DFT results

compound  space group  case  method  remark  result
BiSb3P4O4  P1, #1  -  rVV10  -  me* 0.32 m0
Ba5Hf4O13  I4/mmm, #139  -  DFT-PBEsol  doubtful  direction-averaged hole mass mh (harmonic mean) 1.452 m0
H8N2ClF  F-43m  -  r2SCAN+D3(BJ)  doubtful: it includes the strain energy of another functional's geometry  formation enthalpy -0.78 eV/atom
Ta2Nb2C5  Cm, #8  -  optB88-vdW  -  mean density of states in a window of roughly ±0.2 eV centred on EF 0.394 states/eV per atom
Mg2HfAl  P4/mmm  -  DFT-HSE06  -  calculated band gap Eg 0.00 eV
cubic perovskite PbTiO3  -  -  MN15-L  -  direction-averaged hole mass mh (harmonic mean) 0.440 m0; median optical transition energy E_med 6.199 eV
FeIr8  I4/mmm  +1% biaxial strain in the (001) plane  DFT-r2SCAN  doubtful: the average over energy may be far from the value at the Fermi level itself, and can even change the other way  mean density of states in a window of roughly ±0.2 eV centred on EF 0.891 states/eV per atom
NbSeSH  R3m, #160  uniaxial strain ε = -1.5% along [11-20]  AM05  doubtful  me* 0.66 m0